## Tl2TeO6 in P2/c, no. 13
hybrid DFT (HSE06) results
calculated Eg: 1.1 eV

## SrMgGe2 in Pnma, no. 62
DFT (r2SCAN) results
magnetic moment: 0.0 Bohr magnetons per atom

## MnRuGa in I-4m2
DFT (r2SCAN) results
E_f: 0.0 eV/atom

## NiIr in R-3m
the RPA on a reaction (on r2SCAN's orbitals) results
energy released on reaction with solid S (RPA): 0.83 eV per S atom

## SbAsS3 in P-1, no. 2
DFT (r2SCAN) results
magnetic moment: 0.0 Bohr magnetons per atom

## CoNi6Pd in Fm-3m
DFT (r2SCAN) results
cell volume per atom: 11 Å3/atom

## MgInSi in Cmcm, no. 63
DFT (r2SCAN) results
E_f: 0.0 eV/atom

## Be2Sb2O7 in P-1, no. 2, (001) face
DFT-PBEsol results
VBM depth below vacuum: 7.6 eV

## WSi in P-6m2, no. 187
DFT (r2SCAN) results
B0: 230 GPa

## Ti2RuO6 in Pbcn
DFT (r2SCAN) results
E_f: -2.5 eV/atom

## LaTi4Pd2 in P4/nmm, no. 129
DFT (r2SCAN) results
remark: the magnetic order is undecided
magnetic moment: 0.2 Bohr magnetons per atom

## α-MnSe in Fm-3m, no. 225
r2SCAN+rVV10 results
density: 5.66 g/cc
cohesive energy per atom: 3.98 eV/atom
lab value: density = 5.35 g/cm³ (cubic), cohesive energy = 3.617 eV per atom (α, 0 K, mass spectrometry)

## ScMgNi5 in P1
DFT (r2SCAN) results
remark: the magnetic order is undecided
maximum local magnetic moment: 0.40 μB
abs((N_↑ − N_↓)/(N_↑ + N_↓)) at EF: 40 %
energy of the lowest non-ferromagnetic order relative to the ferromagnetic state: 2 meV per magnetic atom

## SbC2N2F5 in Cmcm, no. 63
diffusion Monte Carlo on cohesion (with LDA's fixed nodes, against r2SCAN+rVV10) results
change in cohesive energy on going from DFT to diffusion QMC: -0.03 eV/atom

## Mn2Ni3Ga in C2/m
DFT (r2SCAN) results
B0: 161 GPa

## MnNb4Te4 in P4/m, no. 83, double counting: fixed, bands: pbesol, kelvin: 600
PBEsol+DMFT at 600 K with a fixed double counting, paramagnetic results
PM-state E_gap (DMFT): 0.0 eV
DMFT mass enhancement: 1.53
coefficient of the T-linear electronic heat capacity per formula unit in DMFT: 28.5 mJ/(mol K²)
largest PM-state long-lived site magnetic moment along one axis calculated with DMFT: 0.92 μB
largest DMFT instantaneous local moment m_inst along the spin quantisation axis: 2.18 μB

## La2FeTe4 in Fd-3m, no. 227
r2SCAN+rVV10 results
magnetic moment: 0.6 Bohr magnetons per atom

## LaMg2H7 in P4_12_12, no. 92
DFT (r2SCAN) results
density: 3.38 g/cc
decomposition energy ΔEd (compound minus competing phases): 0 meV atom⁻¹
cohesive energy per atom: 2.80 eV/atom
lab value: density = 3.349 g/cm³

## Ni2InGaO5 in P-1, no. 2
r2SCAN+U results
E_f: -1.7 eV/atom

## LaMnHfO5 in Pbam
r2SCAN+U results
density: 7.01 g/cc
decomposition energy ΔEd (compound minus competing phases): 71 meV atom⁻¹

## Ti2Mn3Al in C2/m
DFT (r2SCAN) results
remark: the magnetic order is undecided
maximum local magnetic moment: 2.83 μB
μ_0M_s: 0.17 T
abs((N_↑ − N_↓)/(N_↑ + N_↓)) at EF: 14 %

## AlV2O4 in I4_1md, no. 109
r2SCAN+U results
maximum local magnetic moment: 1.82 μB
μ_0M_s: 0.00 T
energy of the lowest non-ferromagnetic order relative to the ferromagnetic state: -193 meV per magnetic atom

## TiTa3N6 in Cmcm, no. 63
DFT (r2SCAN) results
magnetic moment: 0.0 Bohr magnetons per atom

## GdRuO3 in Cmcm, no. 63, double counting: following, bands: pbesol, kelvin: 600
PBEsol+DMFT at 600 K, paramagnetic results
paramagnetic DFT+DMFT gap: 0.0 eV
largest PM-state long-lived site magnetic moment along one axis calculated with DMFT: 0.86 μB
largest DMFT instantaneous local moment m_inst along the spin quantisation axis: 1.41 μB